Calculated properties

formula; symmetry; method; result
Ag2CuP2O7; C2/c; r²SCAN+U; "field gradient Vzz (Ag) -8.33 ×10²¹ V/m²; field gradient's asymmetry (Ag) 0.55; field gradient Vzz (Cu) -10.7 ×10²¹ V/m²; field gradient's asymmetry (Cu) 0.03; quadrupole coupling size (Cu) 57.1 MHz; highest NQR line (Cu) 28.5 MHz"
Ta2Ni3Rh3; Pmmm; DFT-r2SCAN; "field gradient Vzz (Ta) 1.72 ×10²¹ V/m²; field gradient's asymmetry (Ta) 0.62; quadrupole coupling size (Ta) 132 MHz; highest NQR line (Ta) 27.0 MHz"